Computed values

At the HSE06 hybrid DFT level, orthorhombic Ge1 Nb1 Ni1 (space group Pnma, No. 62) (remark: doubtful: it includes the strain energy of another functional's geometry) shows a formation energy of -0.58 eV per atom. According to r²SCAN+rVV10, monoclinic As1 Pd3 Se1 (space group C2/m, No. 12) has a formation energy of -0.28 eV per atom. According to DFT-LDA, monoclinic Ge8 S1 Se1 Sn4 Te10 (space group Cm, No. 8) (remark: doubtful: it includes the strain energy of another functional's geometry) has a formation energy of -0.15 eV per atom. At the HSE06 hybrid DFT level, Pd3Cu5 (space group Cmmm) (remark: doubtful: it includes the strain energy of another functional's geometry) shows a formation energy of -0.18 eV per atom. According to RPA@r²SCAN, orthorhombic K2 Nb1 O6 Ta1 (space group Imm2, No. 44) has a formation energy of -2.79 eV per atom. In the lab, Mn5Al8 (R3m) shows a formation enthalpy of -40.8 kcal/mol (298 K). At the HSE06 hybrid DFT level, gamma2-Mn5Al8 (space group R3m, No. 160) (remark: doubtful) shows a formation energy of -0.03 eV per atom. Experimentally, KCuCl3 (P21/c) has a formation enthalpy of -667 kJ/mol (single crystal, 298.15 K). At the r2SCAN meta-GGA level, sanguite (KCuCl3) (remark: not the ground state; doubtful: it includes the strain energy of another functional's geometry) shows a formation energy of -1.35 eV per atom. At the DFT (PBEsol) level, triclinic Co4 Fe1 Ni7 (space group P-1, No. 2) shows a formation energy of -0.02 eV per atom. At the r2SCAN meta-GGA level, Ba3PbMg2F12 (space group Amm2) shows a formation energy of -3.85 eV per atom. According to BEEF-vdW, tetragonal Ni1 Rh5 (space group P4/mmm, No. 123) (remark: doubtful: it includes the strain energy of another functional's geometry) has a formation energy of 0.04 eV per atom. According to HSE06 hybrid DFT, tetragonal Mg5 Sc3 (space group I4/mmm, No. 139) (remark: doubtful: it includes the strain energy of another functional's geometry) has a formation energy of -0.04 eV per atom. Experimentally, H4 N2 Sr1 (I41/amd) has a formation enthalpy of -83.2 kcal/mol (298 K). At the SevenNet-0 (machine-learned potential) level, tetragonal H4 N2 Sr1 (space group I41/amd, No. 141) shows a formation energy of -0.65 eV per atom. At the DFT (PBEsol) level, LiBaBiI5Cl (space group P1) shows a formation energy of -1.32 eV per atom. At the r2SCAN meta-GGA level, monoclinic Ba2 Ca1 Mo1 O6 (space group C2/m, No. 12) shows a formation energy of -2.95 eV per atom. When Hg1 Se1 (F-43m) is measured, the formation enthalpy is -0.224 eV/atom. According to HSE06+D3(BJ), orthorhombic Hg1 Se1 (space group Pnma, No. 62) (remark: doubtful: it includes the strain energy of another functional's geometry) has a formation energy of -0.22 eV per atom. At the DFT (PBEsol) level, BaSr3Au4Sn2 (space group C2) shows a formation energy of -0.74 eV per atom.